Computed values

Formula; Symmetry; System; Functional; Remark; Emission width at 300 K (hole capture at charge -2) [eV]
GaPt2Zr2Sb; No. 122; O-for-Sb substitution; r²SCAN with HSE06 band edges; further charges may be stable; 0.18